{"formula": "MgZnO2", "sg": "C2/m", "case": "(010) surface, 6.1 Å film", "xc": "HSE06@PBE", "E_vac − E_CBM [eV]": 3.67}
{"formula": "B1 RbH(110) surface", "case": "12.6 Å film", "xc": "PBE", "E_vac − E_CBM [eV]": 0.87}